First-principles data

CH₃N(CH₂)CH₂(ads) on Mo(110) / rev-vdW-DF2 (remark: this method missed its lab check) / ΔE_form with CH₄, NH₃ and H₂ gases as the energy reference: 1.61 eV
CHCC(ads) on Ru(10-11) / rev-vdW-DF2 (remark: this method missed its lab check) / formation energy relative to CH₄(g) and H₂(g): 2.85 eV
F on O's site in amorphous InGaZnO4 of low density (4.75 g/cm³), at an O site originally bonded to Ga at 1.80 Å, Zn at 1.91 Å, Zn at 2.10 Å, Fermi level at the conduction band minimum, against ½F2 and ½O2 / HSE06 (relaxed in HSE06) (remark: a learned potential made the glass; not checked against measurements; one site in one model) / E_form, charge state +1: -0.59 eV / E_form, charge state -1: 0.26 eV
SiC(ads) on Rh(111) / r2SCAN+rVV10//rev-vdW-DF2 (remark: the same calculation in rev-vdW-DF2 missed its lab check; the slab's lower magnetic state isn't used) / ΔE_form with CH₄, SiH₄ and H₂ gases as the energy reference: 0.45 eV